Calculated properties

tetragonal magnesium germanium phosphide (110) with a cubic calcium fluoride (111) overlayer
functional: r2SCAN+rVV10
work of separation: 0.424 J/m²
shortest distance across: 1.93 Å
interface dipole: -0.994 eV

molybdenum trioxide/zirconium nitride chloride bilayer
functional: r2SCAN+rVV10
remark: unreliable, as it has next to no gap
binding energy: 8.75 meV/Å²
spacing: 2.98 Å
interface dipole: -0.00821 eV

tetragonal calcium tungstate (001) with a cubic lithium chloride (100) overlayer
functional: r2SCAN+rVV10
work of separation: 0.772 J/m²
shortest distance across: 1.96 Å
interface dipole: -0.105 eV

C2/m AlNbO4(001) on P-3m1 CaMg2As2(0001)
functional: r2SCAN+rVV10
work of separation: 0.799 J/m²
shortest distance across: 2.02 Å
interface dipole: 0.132 eV

TaPtBe (space group Pnma)
functional: r²SCAN
formation energy: -0.7 eV/atom

cubic lead sulfide (110) with a cubic aluminum antimonide (110) overlayer, coincidence cell 3
functional: r2SCAN+rVV10
work of separation: 1.18 J/m²
shortest distance across: 2.29 Å
interface dipole: 0.811 eV

IrSi on SiGe(110)
functional: r²SCAN
interface energy: 1.14 J/m²

orthorhombic FeAl3Si2(001)/cubic strontium sulfide (100)
functional: r2SCAN+rVV10 with HSE06 band edges
remark: this method failed a lab check: a barrier's change between two metals on one substrate
electron barrier: 0.516 eV
hole barrier: 2.90 eV